DFT results

According to r²SCAN+rVV10, Ni incorporated on the Ru sublattice in Mg₃Ru₂Ga₃ in P6̄2m (1-in-6 replacement) has a substitution energy of 0.1 eV. At the DFT (r2SCAN) level, Pb incorporated on the In sublattice in Ni₃AuInBi in P3m1 (1-in-6 replacement) shows a substitution energy of 1.0 eV. According to DFT-PBEsol, Pd incorporated on the Rh sublattice in Fe₅RhPt₂ in I4/mmm (1-in-4 replacement) has a substitution energy of 0.0 eV. According to DFT (r2SCAN), Zn substituting for Al (next to 2 Ag and 10 Al) in AgAl7 in Fm-3m (1 in 28) has a substitution energy of 0.1 eV.